brannerite-type CuV₂O₆ (C2/m) by r2SCAN shifted to the HSE06 gap => long-wavelength refractive index 2.31, electronic dielectric constant 5.35, refractive index at a wavelength of 589 nm 2.41, birefringence Δn at long wavelengths 0.226, birefringence at 589 nm 0.258, Abbe value 18
C₆H₈CuN₁₀O₂ (P2₁/c) by DFT-HSE06 => calculated band gap 4.0 eV
Ba₂PdAu₃Zn₄ (P4̄m2) by DFT-r2SCAN => d_NN(Au–Zn) 2.61 Å, d_NN(Pd–Zn) 2.61 Å, d_NN(Ba–Pd) 3.41 Å
Pb2CoNpO8 (Cmmm) by DFT-r2SCAN => E_form -1.7 eV/atom
SrPd₆As₄ (P6̄m2) by DFT-r2SCAN => wavelength of the reflectance dip 470 nm, reflectivity at the dip 39 %
LaNiO₂ (P4/mmm) by r2SCAN+U => ⟨V_Bader⟩(La) 17.6 Å^3, ⟨V_Bader⟩(Ni) 12.5 Å^3, ⟨V_Bader⟩(O) 11.4 Å^3
NaLiAg₂I₄ (I4̄) by r2SCAN+rVV10 shifted to the HSE06 gap => long-wavelength refractive index 1.92, electronic dielectric constant 3.69, refractive index at a wavelength of 589 nm 1.99, birefringence Δn at long wavelengths 0.008, birefringence at 589 nm 0.010, Abbe value 20
Mg₅Au₄Zn₄ (I4/m) by DFT-r2SCAN => density of states at the Fermi energy including spin-orbit interaction 0.26 per eV per atom
La₂SnS₅ (Pbam) by DFT-r2SCAN => single-crystal elastic constant C11 102 GPa, single-crystal elastic constant C12 47.8 GPa, single-crystal elastic constant C13 60.6 GPa, single-crystal elastic constant C22 128 GPa, single-crystal elastic constant C23 62.9 GPa, single-crystal elastic constant C33 147 GPa
SrSc4Au5 (P4/mmm) by DFT-r2SCAN => E_form -0.8 eV/atom
Hf₂Fe₃Co (R3̄m) by DFT-r2SCAN => logarithmic volume derivative of the magnetic moment 1.09, incompressibility K 161 GPa
Hg(PF6)Cl (C2) by r2SCAN+rVV10 => P-site V_zz -0.26 ×10²¹ V/m², asymmetry parameter of the electric field gradient at P 0.43, Cl-site V_zz 26.5 ×10²¹ V/m², asymmetry parameter of the electric field gradient at Cl 0.59, Cl NQCC (absolute value) 52.3 MHz, highest NQR transition frequency for Cl 27.7 MHz
MgTiRuIr (F4̄3m) by DFT-r2SCAN => number of 3d electrons per titanium atom in filled states 2.8, E_F-referenced center of mass of the occupied Ti 3d partial DOS -2.28 eV, number of 4d electrons per ruthenium atom in filled states 7.7, E_F-referenced center of mass of the occupied Ru 4d partial DOS -1.87 eV, number of 5d electrons per iridium atom in filled states 8.2, E_F-referenced center of mass of the occupied Ir 5d partial DOS -2.74 eV
Zr₂AuB₂ (Cmmm) by DFT-r2SCAN => wavelength of the reflectance dip 570 nm, reflectivity at the dip 39 %
Na₂CuHgF₆ (P2₁/c) by r2SCAN+U => d_NN(Cu–F) 1.91 Å, d_NN(Hg–F) 2.13 Å, d_NN(Na–F) 2.27 Å
Ce₂NiF₁₀·8H₂O (P2₁/c) by DFT-HSE06 => maximum absolute local magnetic moment on Ni (atomic-sphere integration) 1.75 μ_B
VCr (Imma) by DFT-r2SCAN => mean imaginary part of the interband dielectric function from 800 to 2500 nm 33
SrMgPd (Pnma) by DFT-r2SCAN => hyperbolic window width 0.00 eV, mean imaginary part of the interband dielectric function from 800 to 2500 nm 36
Ca₂SiO₄ (C2/c) by DFT-r2SCAN => E_form -3.3 eV/atom; vs measured: Ca2SiO4 (β (larnite), P21/c): formation enthalpy -2255 kJ/mol (298.15 K)
NpH₂F₄ (P2/m) by r2SCAN+rVV10 shifted to the HSE06 gap => long-wavelength refractive index 1.50, electronic dielectric constant 2.26, refractive index at a wavelength of 589 nm 1.52, birefringence Δn at long wavelengths 0.069, birefringence at 589 nm 0.080, Abbe value 39
CaZrIr₂ (P4/mmm) by DFT-r2SCAN => real relative permittivity (n² − k²) at 633 nm -5.2, optical dielectric constant (imaginary part, 633 nm) 14
Hf₅NiSb₃ (P6₃/mcm) by DFT-r2SCAN => density of states at the Fermi energy including spin-orbit interaction 0.57 per eV per atom
K₂MnCl₄·2H₂O (I4̄2m) by r2SCAN+U => in-plane electron effective mass m*_ab 0.41 m_0, electron effective mass along [001] 0.43 m_0
TiRh₅Al₄ (P4/mmm) by DFT-r2SCAN => number of 3d electrons per titanium atom in filled states 2.7, E_F-referenced center of mass of the occupied Ti 3d partial DOS -2.43 eV, number of 4d electrons per rhodium atom in filled states 8.5, E_F-referenced center of mass of the occupied Rh 4d partial DOS -3.34 eV, number of 3p electrons per aluminum atom in filled states 2.1, E_F-referenced center of mass of the occupied Al 3p partial DOS -4.58 eV